Simulation summary

[rev-vdW-DF2] reaction Ru(C6H6)(chd)(g) + 1/3 O3(g) → Ru(s) + 2 C6H6(g) + H2O(g), chd: 1,3-cyclohexadiene (remark: this method missed its lab check, putting depositions too far uphill): ΔE_el for the reaction = -3.90 eV, reaction free energy at 200 °C with each gas at 1 bar = -5.11 eV, reaction free energy at 300 °C with each gas at 1 bar = -5.36 eV, reaction free energy at 400 °C with each gas at 1 bar = -5.60 eV
[optB88-vdW//rev-vdW-DF2] the reaction MoCl5(g) + 5/4 N2H4(g) → Mo(s) + 5/4 N2(g) + 5 HCl(g) (remark: this method missed its lab check, putting depositions too far uphill): ΔE_el for the reaction = 0.60 eV, reaction free energy at 200 °C with each gas at 1 bar = -2.49 eV, reaction free energy at 300 °C with each gas at 1 bar = -3.01 eV, reaction free energy at 400 °C with each gas at 1 bar = -3.53 eV